| Crystal | Symmetry | Theory | Remark | Magnetization M [μB/atom] |
|---|---|---|---|---|
| Na21Sr2O(CN2)11(NH2) | Cm | r2SCAN+rVV10 | - | 0.00 |
| Rb2Ni2(SO4)3 | P213 | r2SCAN+U | the magnetic order is undecided | 0.00 |
| BiNb3 | P4/nmm | DFT-r2SCAN | - | 0.00 |
| Al3Cu2Ni | P-3m1 | revTPSS | - | 0.00 |
| EuAg7Cd4InSn3Te12S4 | P1 | r2SCAN+rVV10 | the magnetic order is undecided | 0.22 |
| YSc2Mg12Si | P21/m | DFT-r2SCAN | - | 0.00 |
| CaHg3Cd3O6(OH)Cl | P-3m1 | HSE06+D3 | - | 0.00 |
| ThSb3N | P21/m | r2SCAN+rVV10 | - | 0.00 |